First-principles data

Crystal & Symmetry & Functional & ⟨V_Bader⟩(C) [Å³] & ⟨V_Bader⟩(H) [Å³] & ⟨V_Bader⟩(O) [Å³] & ⟨V_Bader⟩(N) [Å³] & ⟨V_Bader⟩(Br) [Å³] \\
\hline
C9H10BrNO & #9 & r2SCAN+rVV10 & 9.9 & 6.2 & 16.6 & 14.8 & 36.4 \\